DFT-HSE06 gives La2CoSn in R3m (remark: without LO-TO splitting) a top optical phonon of 190 cm-1.

DFT-HSE06 gives monoclinic Al₅P₂As₃ in Cm, #8 (at 6 GPa) (remark: without LO-TO splitting) a top optical phonon of 469 cm-1.

MACE-MPA-0 (machine-learned potential) gives monoclinic Pt₂Cu₂AsPS₄ in Cm, #8 (at 4 GPa) (remark: without LO-TO splitting) a top optical phonon of 417 cm-1.

DFT-r2SCAN predicts that orthorhombic Sn₂Ge₄SiC in Fmm2, #42 (remark: without LO-TO splitting) has a top optical phonon of 551 cm-1.